{"formula": "aqueous species Au(NO3)(OH)⁻", "case": "linear, singlet, ligand bound by 1 O; ligand, in any protonation state: nitrate", "xc": "B3LYP-D4/C-PCM with 12 explicit outer waters", "mean bond length from Au to the ligand's O [Å]": 2.067, "mean bond length from Au to hydroxide [Å]": 2.012, "number of hydrogen bonds donated to the outer waters": 1, "number of hydrogen bonds accepted from the outer waters": 5}